Computed values

the gas-phase reaction Ru(Me-amd)3 + H2O → Ru(OH)(Me-amd)2 + HMe-amd, Me-amd: N,N'-dimethylacetamidinato / transition-state theory on ωB97M-V//PBE0-D3(BJ) (remark: not checked against measurements; the saddle lies below the separated products; the barrier from the reactants' complex may be much higher) / base-10 logarithm of the per-molecule reaction rate in s⁻¹ at 200 °C and p(co-reactant) = 100 Pa -1.3 / base-10 logarithm of the per-molecule reaction rate in s⁻¹ at 300 °C and p(co-reactant) = 100 Pa 0.0 / base-10 logarithm of the per-molecule reaction rate in s⁻¹ at 400 °C and p(co-reactant) = 100 Pa 0.4
gas-phase reaction WCl6 + HF → WFCl5 + HCl / transition-state theory on r2SCAN-D4//PBE0-D3(BJ) (remark: not checked against measurements; the barrier from the reactants' complex may be much higher) / base-10 logarithm of the per-molecule reaction rate in s⁻¹ at 200 °C and p(co-reactant) = 100 Pa -5.3 / base-10 logarithm of the per-molecule reaction rate in s⁻¹ at 300 °C and p(co-reactant) = 100 Pa -3.7 / base-10 logarithm of the per-molecule reaction rate in s⁻¹ at 400 °C and p(co-reactant) = 100 Pa -2.6
gas-phase reaction NiCp2 + NH3 → NiCp(NH2) + CpH / transition-state theory on CCSD(T)//PBE0-D3(BJ) (remark: not checked against measurements; the program warned about an electronic state; the barrier from the reactants' complex may be much higher) / base-10 logarithm of the per-molecule reaction rate in s⁻¹ at 200 °C and p(co-reactant) = 100 Pa -14.5 / base-10 logarithm of the per-molecule reaction rate in s⁻¹ at 300 °C and p(co-reactant) = 100 Pa -11.4 / base-10 logarithm of the per-molecule reaction rate in s⁻¹ at 400 °C and p(co-reactant) = 100 Pa -9.2
gas-phase reaction Rh(acac)3 + NH3 → Rh(NH2)(acac)2 + Hacac, acac: acetylacetonato / transition-state theory on ωB97M-V//PBE0-D3(BJ) (remark: not checked against measurements; the saddle lies below the separated products; a lower saddle may have been missed; the barrier from the reactants' complex may be much higher) / base-10 logarithm of the per-molecule reaction rate in s⁻¹ at 200 °C and p(co-reactant) = 100 Pa -8.6 / base-10 logarithm of the per-molecule reaction rate in s⁻¹ at 300 °C and p(co-reactant) = 100 Pa -6.5 / base-10 logarithm of the per-molecule reaction rate in s⁻¹ at 400 °C and p(co-reactant) = 100 Pa -5.0
gas-phase reaction MoI3 + SiH4 → MoHI2 + SiH3I / transition-state theory on ωB97M(2)//PBE0-D3(BJ) (remark: not checked against measurements; the saddle lies below the separated products; oxidative addition wasn't searched) / base-10 logarithm of the per-molecule reaction rate in s⁻¹ at 200 °C and p(co-reactant) = 100 Pa -2.8 / base-10 logarithm of the per-molecule reaction rate in s⁻¹ at 300 °C and p(co-reactant) = 100 Pa -1.8 / base-10 logarithm of the per-molecule reaction rate in s⁻¹ at 400 °C and p(co-reactant) = 100 Pa -1.1
gas-phase reaction AlMeCl2 + HF → AlMeFCl + HCl / transition-state theory on ωB97M-V//PBE0-D3(BJ) (remark: not checked against measurements; the saddle lies below the separated products; the reactants first form a complex; the barrier from the reactants' complex may be much higher; at the collision or kT/h limit) / base-10 logarithm of the per-molecule reaction rate in s⁻¹ at 200 °C and p(co-reactant) = 100 Pa 7.0
gas-phase reaction Ti(OEt)4 + NH3 → Ti(NH2)(OEt)3 + EtOH / transition-state theory on ωB97M(2)//PBE0-D3(BJ) (remark: not checked against measurements; the saddle lies below the separated products; the barrier from the reactants' complex may be much higher) / base-10 logarithm of the per-molecule reaction rate in s⁻¹ at 200 °C and p(co-reactant) = 100 Pa -4.3 / base-10 logarithm of the per-molecule reaction rate in s⁻¹ at 300 °C and p(co-reactant) = 100 Pa -3.1 / base-10 logarithm of the per-molecule reaction rate in s⁻¹ at 400 °C and p(co-reactant) = 100 Pa -2.3
gas-phase reaction Mg(dmap)2 + H2O → Mg(OH)(dmap) + Hdmap, dmap: 1-dimethylamino-2-propoxo / transition-state theory on r2SCAN-D4//PBE0-D3(BJ) (remark: not checked against measurements; the saddle lies below the separated products; the reactants first form a complex; the barrier from the reactants' complex may be much higher) / base-10 logarithm of the per-molecule reaction rate in s⁻¹ at 200 °C and p(co-reactant) = 100 Pa 2.4 / base-10 logarithm of the per-molecule reaction rate in s⁻¹ at 300 °C and p(co-reactant) = 100 Pa 3.7 / base-10 logarithm of the per-molecule reaction rate in s⁻¹ at 400 °C and p(co-reactant) = 100 Pa 4.7
gas-phase reaction MnCp2 + NH3 → MnCp(NH2) + CpH / transition-state theory on ωB97M(2)//PBE0-D3(BJ) (remark: not checked against measurements; the saddle lies below the separated products; a ground state's spin is unsure; the barrier from the reactants' complex may be much higher) / base-10 logarithm of the per-molecule reaction rate in s⁻¹ at 200 °C and p(co-reactant) = 100 Pa -6.9 / base-10 logarithm of the per-molecule reaction rate in s⁻¹ at 300 °C and p(co-reactant) = 100 Pa -5.3 / base-10 logarithm of the per-molecule reaction rate in s⁻¹ at 400 °C and p(co-reactant) = 100 Pa -4.2
gas-phase reaction TaI5 + H2 → TaHI4 + HI / transition-state theory on CCSD(T)//PBE0-D3(BJ) (remark: not checked against measurements; the saddle lies below the separated products) / base-10 logarithm of the per-molecule reaction rate in s⁻¹ at 200 °C and p(co-reactant) = 100 Pa -6.6 / base-10 logarithm of the per-molecule reaction rate in s⁻¹ at 300 °C and p(co-reactant) = 100 Pa -4.8 / base-10 logarithm of the per-molecule reaction rate in s⁻¹ at 400 °C and p(co-reactant) = 100 Pa -3.6
gas-phase reaction MoBr5 + NH3 → MoBr4(NH2) + HBr / transition-state theory on r2SCAN-D4//PBE0-D3(BJ) (remark: not checked against measurements; the barrier from the reactants' complex may be much higher) / base-10 logarithm of the per-molecule reaction rate in s⁻¹ at 200 °C and p(co-reactant) = 100 Pa -0.6 / base-10 logarithm of the per-molecule reaction rate in s⁻¹ at 300 °C and p(co-reactant) = 100 Pa -0.2 / base-10 logarithm of the per-molecule reaction rate in s⁻¹ at 400 °C and p(co-reactant) = 100 Pa 0.1
gas-phase reaction VBr4 + NH3 → VBr3(NH2) + HBr / transition-state theory on ωB97M(2)//ωB97M-V (remark: not checked against measurements; the barrier from the reactants' complex may be much higher) / base-10 logarithm of the per-molecule reaction rate in s⁻¹ at 200 °C and p(co-reactant) = 100 Pa -6.4 / base-10 logarithm of the per-molecule reaction rate in s⁻¹ at 300 °C and p(co-reactant) = 100 Pa -4.8 / base-10 logarithm of the per-molecule reaction rate in s⁻¹ at 400 °C and p(co-reactant) = 100 Pa -3.6